First-principles data

crystal; system; method; remark; minimum Cu–Cu bond length [angstrom]; longest Cu–Cu bond length [angstrom]; smallest r(Cu–C) to the adsorbed species [angstrom]; max. Cu-C bond length (substrate-adsorbate) [angstrom]; surface–adsorbate Cu–Co bond length [angstrom]
bare (111)-oriented copper surface; "surface Cu atom (bonded to 9 Cu, and to 2 C and Co of the adsorbate; 0.2 Å above the adsorbate-free surface's top heavy atom) beside intact adsorbed dicobalt hexacarbonyl tert-butylacetylene, adsorbate coverage of 0.67 per nm²"; r2SCAN+rVV10; partly dissociated, with a bond stretched by over 18%; 2.51; 2.68; 2.07; 2.37; 2.60